crystal  symmetry  method  result  measured
monoclinic Sn2O4Se  Cm, monoclinic  r2SCAN+rVV10  density 6.34 g/cm³; energy above the lowest-energy combination of other phases 57 meV atom⁻¹; cohesive energy (E_coh) 4.62 eV/atom; density of states at the Fermi level 0.04 per eV per atom  -
orthorhombic germanium disulfide  Pmc21, orthorhombic  r2SCAN+rVV10  density 3.29 g/cm³; cohesive energy (E_coh) 3.77 eV/atom  GeS2 (phase not stated): density = 2.94 g/cm³ (287 K), cohesive energy = 3.63 eV per atom (heats of formation)
InMo3N5  P-62m  DFT (r2SCAN)  density 7.38 g/cm³; energy above the lowest-energy combination of other phases 82 meV atom⁻¹; cohesive energy (E_coh) 5.18 eV/atom; density of states at the Fermi level 0.22 per eV per atom  -
Ni2Pd9InSe2  P4/mmm  DFT (r2SCAN)  density 10.12 g/cm³; energy above the lowest-energy combination of other phases 43 meV atom⁻¹; cohesive energy (E_coh) 4.06 eV/atom; density of states at the Fermi level 0.30 per eV per atom  -
tetragonal VMo2Cr  P4/nmm, tetragonal  DFT (r2SCAN)  density 8.46 g/cm³; energy above the lowest-energy combination of other phases 17 meV atom⁻¹; cohesive energy (E_coh) 4.94 eV/atom; density of states at the Fermi level 0.41 per eV per atom  -
monoclinic MgMnScO4  C2/c, monoclinic  r2SCAN+U  density 3.92 g/cm³; energy above the lowest-energy combination of other phases 36 meV atom⁻¹  -
orthorhombic ZrSbF7  Cmme, orthorhombic  r2SCAN+rVV10  density 4.71 g/cm³; energy above the lowest-energy combination of other phases 69 meV atom⁻¹; cohesive energy (E_coh) 4.98 eV/atom  -
triclinic Ba3LaWAs5  P-1, triclinic  DFT (r2SCAN)  density 5.66 g/cm³; cohesive energy (E_coh) 4.40 eV/atom  -
BaSr6Ta4V2O21  C2  DFT (r2SCAN)  density 6.87 g/cm³; energy above the lowest-energy combination of other phases 43 meV atom⁻¹; cohesive energy (E_coh) 6.56 eV/atom  -
rhombohedral TmSc3O6  R3, rhombohedral  DFT (r2SCAN)  density 5.35 g/cm³; energy above the lowest-energy combination of other phases 13 meV atom⁻¹  -
rhombohedral CaVO2  R-3m, rhombohedral  DFT (r2SCAN)  density 4.46 g/cm³; energy above the lowest-energy combination of other phases 36 meV atom⁻¹; cohesive energy (E_coh) 5.83 eV/atom  -
monoclinic NaHf2O3(BO3)  P21/c, monoclinic  DFT (r2SCAN)  density 7.23 g/cm³; cohesive energy (E_coh) 6.93 eV/atom  -